## monoclinic HfO2 (P21/c), V_{Hf}, charge state -1, total spin 1/2, approximate point group C1
PBEsol on HSE06 geometries results
remark: the state is in doubt
total spin population on the Hf atoms: 0.00 electrons
total spin population on the O atoms: 1.00 electrons

## monoclinic HfZrO4 (Pc), V_{O}, polar o-phase, (001) planes stacked Hf/Zr/Hf/Zr, q = -1, spin state S = 1/2, O site with a first shell of 2 Hf + 2 Zr at d_avg = 2.19 Å, local symmetry ~C1
DD-PBE0 on HSE06 geometries results
total spin population on the Hf atoms: 0.21 electrons
total spin population on the O atoms: 0.28 electrons
total spin population on the Zr atoms: 0.51 electrons